{"formula": "clean Rh(111)", "case": "ordered monolayer of the carboxylic acid C12H24O2 (R-COOH → RCOO* + ½ H2, R = undecyl), 4.6 molecules/nm², 2 per cell", "xc": "BEEF-vdW on rev-vdW-DF2 geometries", "remark": "this kind of calculation missed its lab check; such changes were mostly too negative", "work-function modification Δϕ due to the coating [eV]": -1.32}
{"formula": "uncoated NiAl(110) substrate", "case": "ordered monolayer of the phosphonic acid C4H11O3P (R-PO(OH)2 → RPO3H* + ½ H2, R = butyl), 4.33 molecules/nm², 1 per cell", "xc": "optB88-vdW on rev-vdW-DF2 geometries", "remark": "this kind of calculation missed its lab check; such changes were mostly too negative; noisy by about 0.05 eV", "work-function modification Δϕ due to the coating [eV]": -1.89}
{"formula": "hexagonal 4H-SiC(0001) with one OH per top-layer Si", "case": "ordered monolayer of the aminosilane C10H17NSi (O-H* + R-SiMe2(NMe2) → O-SiMe2R* + HNMe2, R = phenyl), 3.05 molecules/nm², 2 per cell", "xc": "r2SCAN+rVV10 on rev-vdW-DF2 geometries", "remark": "this kind of calculation missed its lab check; on the hexagonally stacked one of this polytype's two terraces; such changes were mostly too negative; the uncoated slab has two close forms, which differ in work function", "work function shift relative to the uncoated surface, from the vacuum potential step in the absence of band bending [eV]": -0.33}
{"formula": "clean Al(111)", "case": "ordered monolayer of the phosphonic acid C12H27O3P (R-PO(OH)2 → RPO3* + H2, R = dodecyl), 3.63 molecules/nm², 1 per cell", "xc": "rev-vdW-DF2", "remark": "this kind of calculation missed its lab check; such changes were mostly too negative; a thicker slab binds a little more weakly", "work-function modification Δϕ due to the coating [eV]": -1.17}
{"formula": "bare CoSi2(111), ending in a Si-Co-Si trilayer", "case": "ordered monolayer of the thiol C6H6S (R-SH → RS* + ½ H2, R = phenyl), 3.28 molecules/nm², 2 per cell", "xc": "r2SCAN+rVV10 on rev-vdW-DF2 geometries", "remark": "this kind of calculation missed its lab check; such changes were mostly too negative", "work-function modification Δϕ due to the coating [eV]": -1.60}
{"formula": "uncoated GaN(10-10) substrate", "case": "ordered monolayer of the sulfonic acid C8H18O3S (R-SO3H → RSO3* + H*, R = octyl, H* on a surface anion), 4.06 molecules/nm², 2 per cell", "xc": "r2SCAN+rVV10 on rev-vdW-DF2 geometries", "remark": "this kind of calculation missed its lab check; such changes were mostly too negative", "work function shift relative to the uncoated surface, from the vacuum potential step in the absence of band bending [eV]": -0.40}
{"formula": "uncoated MgO(100) substrate", "case": "ordered monolayer of the thiol C6H6S (R-SH → RS* + H*, R = phenyl, H* on a surface anion), 4.55 molecules/nm², 2 per cell", "xc": "optB88-vdW on rev-vdW-DF2 geometries", "remark": "this kind of calculation missed its lab check; such changes were mostly too negative; protons moved, so the layer isn't quite the equation's product", "work function shift relative to the uncoated surface, from the vacuum potential step in the absence of band bending [eV]": 0.49}
{"formula": "bare Nb(110)", "case": "ordered monolayer of the thiol C10H5F17S (R-SH → RS* + ½ H2, R = 1H,1H,2H,2H-perfluorodecyl), 3.72 molecules per nm², 2 per cell", "xc": "r2SCAN+rVV10 on rev-vdW-DF2 geometries", "remark": "this kind of calculation missed its lab check; such changes were mostly too negative", "work-function modification Δϕ due to the coating [eV]": 0.02}
{"formula": "clean Pt(111)", "case": "ordered monolayer of the carboxylic acid C7H5F9O2 (R-COOH → RCOO* + ½ H2, R = 1H,1H,2H,2H-perfluorohexyl), 3 molecules/nm², 1 per cell", "xc": "BEEF-vdW on rev-vdW-DF2 geometries", "remark": "this kind of calculation missed its lab check; such changes were mostly too negative", "work-function modification Δϕ due to the coating [eV]": 0.08}
{"formula": "α-quartz SiO2(0001) with 9.7 geminal silanols per nm²", "case": "ordered monolayer of the silanetriol C7H10O3Si (O-H* + R-Si(OH)3 → O-Si(OH)2R* + H2O, R = benzyl), 3.25 molecules per nm², 2 per cell", "xc": "optB88-vdW on rev-vdW-DF2 geometries", "remark": "this kind of calculation missed its lab check; such changes were mostly too negative; the silanes aren't cross-linked", "work function shift relative to the uncoated surface, from the vacuum potential step in the absence of band bending [eV]": -0.63}
{"formula": "bare Cu(110)", "case": "ordered monolayer of the carboxylic acid C19H38O2 (R-COOH → RCOO* + ½ H2, R = octadecyl), 5.58 molecules per nm², 1 per cell", "xc": "optB88-vdW on rev-vdW-DF2 geometries", "remark": "this kind of calculation missed its lab check; such changes were mostly too negative; noisy by about 0.05 eV; a thicker slab binds a little more weakly", "work-function modification Δϕ due to the coating [eV]": -0.12}
{"formula": "uncoated ZrN(100) substrate", "case": "ordered monolayer of the phosphonic acid C8H19O3P (R-PO(OH)2 → RPO3H* + ½ H2, R = octyl), 4.77 molecules/nm², 1 per cell", "xc": "r2SCAN+rVV10 on rev-vdW-DF2 geometries", "remark": "this kind of calculation missed its lab check; such changes were mostly too negative", "work-function modification Δϕ due to the coating [eV]": 0.34}
{"formula": "bare tetragonal SrTiO3(001), TiO2-ended", "case": "ordered monolayer of the alcohol C18H38O (R-OH → RO* + H*, R = octadecyl, H* on a surface anion), 3.3 molecules/nm², 1 per cell", "xc": "r2SCAN+rVV10 on rev-vdW-DF2 geometries", "remark": "this kind of calculation missed its lab check; such changes were mostly too negative", "work function shift relative to the uncoated surface, from the vacuum potential step in the absence of band bending [eV]": -0.56}
{"formula": "clean Au(111)", "case": "ordered monolayer of the sulfonic acid C12H26O3S (R-SO3H → RSO3* + ½ H2, R = dodecyl), 4.58 molecules/nm², 1 per cell", "xc": "rev-vdW-DF2", "remark": "this kind of calculation missed its lab check; such changes were mostly too negative; without the herringbone reconstruction", "work-function modification Δϕ due to the coating [eV]": -1.46}
{"formula": "clean Ta(110)", "case": "ordered monolayer of the carboxylic acid C12H25NO2 (R-COOH → RCOO* + ½ H2, R = 11-aminoundecyl), 3.72 molecules/nm², 2 per cell", "xc": "optB88-vdW on rev-vdW-DF2 geometries", "remark": "this kind of calculation missed its lab check; such changes were mostly too negative; noisy by about 0.05 eV; a carboxylate has bent over, and binds through its carbon too", "work-function modification Δϕ due to the coating [eV]": -1.28}
{"formula": "bare β-Ga2O3(010)", "case": "ordered monolayer of the thiol C18H38S (R-SH → RS* + H*, R = octadecyl, H* on a surface anion), 4.37 molecules per nm², 3 per cell", "xc": "BEEF-vdW on rev-vdW-DF2 geometries", "remark": "this kind of calculation missed its lab check; such changes were mostly too negative", "work function shift relative to the uncoated surface, from the vacuum potential step in the absence of band bending [eV]": -1.54}
{"formula": "bare rutile SnO2(110)", "case": "ordered monolayer of the amine C8H19N (R-NH2 → RNH2*, R = octyl), 4.66 molecules per nm², 2 per cell", "xc": "r2SCAN+rVV10 on rev-vdW-DF2 geometries", "remark": "this kind of calculation missed its lab check; sensitive to the slab's thickness; such changes were mostly too negative; not every molecule is bonded to the surface", "work function shift relative to the uncoated surface, from the vacuum potential step in the absence of band bending [eV]": -2.14}
{"formula": "bare hexagonal La2O3(0001)", "case": "ordered monolayer of the thiol C8H18S (R-SH → RS* + H*, R = octyl, H* on a surface anion), 2.99 molecules per nm², 2 per cell", "xc": "r2SCAN+rVV10 on rev-vdW-DF2 geometries", "remark": "this kind of calculation missed its lab check; such changes were mostly too negative; includes a rearrangement of the surface", "work function shift relative to the uncoated surface, from the vacuum potential step in the absence of band bending [eV]": -0.37}
{"formula": "clean Ni(111)", "case": "ordered monolayer of the thiol C6HF5S (R-SH → RS* + ½ H2, R = pentafluorophenyl), 3.21 molecules/nm², 2 per cell", "xc": "rev-vdW-DF2", "remark": "this kind of calculation missed its lab check; such changes were mostly too negative", "work-function modification Δϕ due to the coating [eV]": -0.16}
{"formula": "bare Pd(111)", "case": "ordered monolayer of the phosphonic acid C6H7O3P (R-PO(OH)2 → RPO3H* + ½ H2, R = phenyl), 5.09 molecules per nm², 2 per cell", "xc": "optB88-vdW on rev-vdW-DF2 geometries", "remark": "this kind of calculation missed its lab check; r2SCAN+rVV10's magnetism here may be an artefact; such changes were mostly too negative; noisy by about 0.05 eV; without spin, though the layer may be magnetic", "work-function modification Δϕ due to the coating [eV]": -1.92}
{"formula": "bare Co(0001)", "case": "ordered monolayer of the thiol C6H5F9S (R-SH → RS* + ½ H2, R = 1H,1H,2H,2H-perfluorohexyl), 2.72 molecules per nm², 1 per cell", "xc": "BEEF-vdW on rev-vdW-DF2 geometries", "remark": "this kind of calculation missed its lab check; such changes were mostly too negative", "work-function modification Δϕ due to the coating [eV]": -0.67}
{"formula": "OH-terminated α-Al2O3(0001) with a bridging OH density of 15.3 nm⁻²", "case": "ordered monolayer of the aminosilane C10H12F5NSi (O-H* + R-SiMe2(NMe2) → O-SiMe2R* + HNMe2, R = pentafluorophenyl), 2.04 molecules/nm², 2 per cell", "xc": "BEEF-vdW on rev-vdW-DF2 geometries", "remark": "this kind of calculation missed its lab check; such changes were mostly too negative", "work function shift relative to the uncoated surface, from the vacuum potential step in the absence of band bending [eV]": 1.01}
{"formula": "clean Ti(0001)", "case": "ordered monolayer of the phosphonic acid C12H27O3P (R-PO(OH)2 → RPO3H* + ½ H2, R = dodecyl), 3.37 molecules/nm², 1 per cell", "xc": "optB88-vdW on rev-vdW-DF2 geometries", "remark": "this kind of calculation missed its lab check; r2SCAN+rVV10's magnetism here may be an artefact; such changes were mostly too negative; noisy by about 0.05 eV; without spin, though the layer may be magnetic", "work-function modification Δϕ due to the coating [eV]": -1.86}
{"formula": "clean Ag(111)", "case": "ordered monolayer of the alkyne C10H18 (R-C≡CH → RCC* + ½ H2, R = octyl), 4.63 molecules/nm², 1 per cell", "xc": "optB88-vdW on rev-vdW-DF2 geometries", "remark": "this kind of calculation missed its lab check; such changes were mostly too negative; noisy by about 0.05 eV", "work-function modification Δϕ due to the coating [eV]": -1.56}
{"formula": "clean Re(0001)", "case": "ordered monolayer of the thiol C18H38S (R-SH → RS* + ½ H2, R = octadecyl), 3.81 molecules/nm², 1 per cell", "xc": "BEEF-vdW on rev-vdW-DF2 geometries", "remark": "this kind of calculation missed its lab check; such changes were mostly too negative", "work-function modification Δϕ due to the coating [eV]": -1.77}
{"formula": "uncoated AlN(10-10) substrate", "case": "ordered monolayer of the carboxylic acid C12H24O3 (R-COOH → RCOO* + H*, R = 11-hydroxyundecyl, H* on a surface anion), 3.24 molecules/nm², 1 per cell", "xc": "r2SCAN+rVV10 on rev-vdW-DF2 geometries", "remark": "this kind of calculation missed its lab check; such changes were mostly too negative", "work function shift relative to the uncoated surface, from the vacuum potential step in the absence of band bending [eV]": -1.30}
{"formula": "bare Ir(111)", "case": "ordered monolayer of the sulfonic acid C4H10O3S (R-SO3H → RSO3* + ½ H2, R = butyl), 4.49 molecules per nm², 2 per cell", "xc": "BEEF-vdW on rev-vdW-DF2 geometries", "remark": "this kind of calculation missed its lab check; such changes were mostly too negative", "work-function modification Δϕ due to the coating [eV]": -1.50}
{"formula": "clean W(110)", "case": "ordered monolayer of the thiol C11H25NS (R-SH → RS* + ½ H2, R = 11-aminoundecyl), 4.04 molecules/nm², 2 per cell", "xc": "r2SCAN+rVV10 on rev-vdW-DF2 geometries", "remark": "this kind of calculation missed its lab check; such changes were mostly too negative", "work-function modification Δϕ due to the coating [eV]": -2.67}
{"formula": "uncoated θ-TaN(0001) whose outermost layer is Ta", "case": "ordered monolayer of the carboxylic acid C9H18O2 (R-COOH → RCOO* + ½ H2, R = octyl), 4.48 molecules/nm², 1 per cell", "xc": "rev-vdW-DF2", "remark": "this kind of calculation missed its lab check; such changes were mostly too negative; a carboxylate has bent over, and binds through its carbon too", "work-function modification Δϕ due to the coating [eV]": -2.36}
{"formula": "uncoated RuAl(110) substrate", "case": "ordered monolayer of the phosphonic acid C8H19O3P (R-PO(OH)2 → RPO3* + H2, R = octyl), 3.99 molecules/nm², 1 per cell", "xc": "BEEF-vdW on rev-vdW-DF2 geometries", "remark": "this kind of calculation missed its lab check; r2SCAN+rVV10's magnetism here may be an artefact; such changes were mostly too negative", "work-function modification Δϕ due to the coating [eV]": -1.17}
{"formula": "bare WC(0001), ending in W", "case": "ordered monolayer of the carboxylic acid C7H6O2 (R-COOH → RCOO* + ½ H2, R = phenyl), 3.42 molecules/nm², 1 per cell", "xc": "optB88-vdW on rev-vdW-DF2 geometries", "remark": "this kind of calculation missed its lab check; such changes were mostly too negative; noisy by about 0.05 eV", "work-function modification Δϕ due to the coating [eV]": -1.63}
{"formula": "clean β-Mo2N-structure W2N(001), tetragonal phase", "case": "ordered monolayer of the thiol C10H5F17S (R-SH → RS* + ½ H2, R = 1H,1H,2H,2H-perfluorodecyl), 2.73 molecules/nm², 1 per cell", "xc": "rev-vdW-DF2", "remark": "this kind of calculation missed its lab check; such changes were mostly too negative", "work-function modification Δϕ due to the coating [eV]": 0.66}